Simulation summary

r2SCAN gives an extra O atom in amorphous TaC (mean over cells, at the most stable site) (remark: a most stable site has a host atom moved to another place, and a lower one may have been missed; a learned potential made the glass) a distance from O to the nearest host atom of 2.01 Å and a coordination number of O of 3.7.
r2SCAN predicts that one oxygen atom introduced into the amorphous Ta50N32O18 structure (avg. over cells, site of lowest energy) (remark: a learned potential made the glass) has a distance from O to the nearest host atom of 2.00 Å and a coordination number of O of 4.
r2SCAN gives an extra O atom in amorphous Ti42Si8N50 (mean over cells, at the highest saddle of the easiest endless path) (remark: a learned potential made the glass) a distance from O to the nearest host atom of 1.87 Å and a coordination number of O of 3.